According to MACE-MPA-0 (machine-learned potential), Ca2 Ga1 Nb1 O6 (I4/m, No. 87) has a wavenumber of the lowest-lying optical phonon at the Brillouin zone centre (negative if imaginary) of -137.2 1/cm.